DFT results

| Compound | Symmetry | experiment | Method | Result |
|---|---|---|---|---|
| TiCr₂AlN₄ | P3m1 | - | r2SCAN meta-GGA | density 5.12 g/cm³; formation energy ΔE_cp relative to the most competing phases 104 meV/atom; cohesive energy (E_coh) 5.52 eV per atom; N(E_F) 0.26 per eV per atom |
| C15 Laves phase V₂Ta | - | - | r2SCAN meta-GGA | density 10.50 g/cm³; formation energy ΔE_cp relative to the most competing phases 15 meV/atom; cohesive energy (E_coh) 5.89 eV per atom; N(E_F) 1.72 per eV per atom |
| TaSiN₃ | Pc | - | r2SCAN meta-GGA | density 7.10 g/cm³; formation energy ΔE_cp relative to the most competing phases 100 meV/atom; cohesive energy (E_coh) 6.58 eV per atom |
| HgGe2Bi2 | C2/m | - | r²SCAN+rVV10 | density 8.70 g/cm³; formation energy ΔE_cp relative to the most competing phases 51 meV/atom; cohesive energy (E_coh) 2.74 eV per atom; N(E_F) 0.10 per eV per atom |
| CdLi₂Ge | F4̄3m | - | r2SCAN meta-GGA | density 4.95 g/cm³; formation energy ΔE_cp relative to the most competing phases 8 meV/atom; cohesive energy (E_coh) 2.35 eV per atom |
| Ca₃N₂ | R3̄c | Ca3N2 (Ia-3): density = 2.63 g/cm³ (288 to 298 K) | r2SCAN meta-GGA | density 2.72 g/cm³; formation energy ΔE_cp relative to the most competing phases 17 meV/atom; cohesive energy (E_coh) 4.10 eV per atom |
| MnN | P63/mmc | - | r²SCAN+rVV10 | density 6.24 g/cm³; formation energy ΔE_cp relative to the most competing phases 234 meV/atom; cohesive energy (E_coh) 4.56 eV per atom; N(E_F) 0.18 per eV per atom |
| β-Ge3N4 | P63/m | Ge3N4 (phase not stated): density = 5.25 g/cm³ (300 K) | r2SCAN meta-GGA | density 5.27 g/cm³; cohesive energy (E_coh) 4.56 eV per atom |